r²SCAN run on Ti2MoAu2 (space group Cmmm) finished: average net Bader charge per Ti atom = 1.30 e, average net Bader charge per Mo atom = -0.98 e, average net Bader charge per Au atom = -0.81 e
r2SCAN+rVV10 run on K2NdPmTe4 (space group P2/m) finished: average net Bader charge per K atom = 0.79 e, average net Bader charge per Nd atom = 1.78 e, average net Bader charge per Pm atom = 1.78 e, average net Bader charge per Te atom = -1.29 e
r²SCAN run on monoclinic Cs₂Al₂O₃F₂ (space group #12) finished: average net Bader charge per Cs atom = 0.88 e, average net Bader charge per Al atom = 2.57 e, average net Bader charge per O atom = -1.70 e, average net Bader charge per F atom = -0.91 e
r2SCAN+rVV10 run on monoclinic Ca₆CuN (space group #12) finished: average net Bader charge per Ca atom = 0.79 e, average net Bader charge per Cu atom = -2.62 e, average net Bader charge per N atom = -2.15 e